Simulation summary

## gallium bismide [P4/nmm]
r²SCAN+rVV10 results
magnitude of CQ(Bi): 242 MHz
maximum bismuth nuclear quadrupole resonance (NQR) frequency: 40.4 MHz

## Rb2PdIBr3 [Amm2]
r²SCAN+rVV10 shifted to the HSE06 gap results
static index of refraction (electronic only): 1.86
electronic dielectric constant: 3.46
refractive index at 589 nm: 1.95
double refraction at long wavelengths: 0.302
refractive-index anisotropy at 589 nm: 0.401
direct-transition absorption onset at α = 1 × 10⁴ cm⁻¹: 2.96 eV

## La2BiSb [R-3m]
r²SCAN+rVV10 results
closest La–Sb contact distance: 3.27 Å
closest La–Bi contact distance: 3.31 Å

## BaAg2SnTe3S [P1]
r²SCAN+rVV10 results
shear modulus: 11.0 GPa
elastic modulus (E): 29.5 GPa
Poisson ratio: 0.34
theoretical density: 5.87 g/cm³
incompressibility K: 29.8 GPa
universal anisotropy: 3.7

## C16H16N6O12 [P-1]
r²SCAN+rVV10 shifted to the HSE06 gap results
n(589 nm) at 12° from the a axis: 1.51
index of refraction at 589 nm for light polarized 37° from the c-axis: 1.92
refractive index for 589 nm light polarised at an angle of 49° to the b-axis: 1.93

## Na5OsO4N [Cmcm]
r²SCAN results
spin-orbit-corrected cohesive energy E_coh: 3.97 eV atom⁻¹

## SrCuAs2 [I4/mmm]
r²SCAN results
per-atom electron population of the occupied Cu(3d) states: 9.7
centroid of the occupied Cu 3d PDOS (EF = 0): -2.90 eV
per-atom electron population of the occupied As(4s) states: 1.8
centroid of the occupied As 4s PDOS (EF = 0): -10.59 eV
per-atom electron population of the occupied As(4p) states: 4.1
centroid of the occupied As 4p PDOS (EF = 0): -2.62 eV

## Co5AuS8 [F-43m]
r²SCAN results
computed energy gap including spin-orbit interaction: 0.00 eV